At the r2SCAN+rVV10 level, a Vac(Zn)^{0} center in CdSe3Zn2 [#9] shows a net moment change per monovacancy (ΔM_vac) of 0.34 μ_B.
According to DFT-PBEsol, a Vac(O)^{0} center in monoclinic IrO3Sr has a net moment change per monovacancy (ΔM_vac) of 0.00 μ_B.
At the r2SCAN+rVV10 level, a Vac(Se)^{0} center in Na2Se3Sn2 [#199] shows a net moment change per monovacancy (ΔM_vac) of 0.00 μ_B.
According to r2SCAN+rVV10, a Vac(In)^{0} center in In4Te3 [#58] has a net moment change per monovacancy (ΔM_vac) of 0.00 μ_B.
At the DFT-r2SCAN level, a neutral Te vacancy in Sc4SiTe3 [P2/c] shows a net moment change per monovacancy (ΔM_vac) of 0.00 μ_B.
According to DFT-r2SCAN, a Vac(O)^{0} center in O4PdSm2 [#64] (remark: 4f moments left out) has a net moment change per monovacancy (ΔM_vac) of 0.00 μ_B.
According to DFT-r2SCAN, a Vac(Se)^{0} center in MoSe [#176] has a net moment change per monovacancy (ΔM_vac) of 0.00 μ_B.
According to DFT-r2SCAN, a Vac(Mg)^{0} center in Ag13Mg14 [#221] has a net moment change per monovacancy (ΔM_vac) of 0.00 μ_B.